{"compound": "Ag2ZnGeTe4", "space_group": "I-4", "method": "HSE06+D3", "volume [Å³/atom]": 29.1}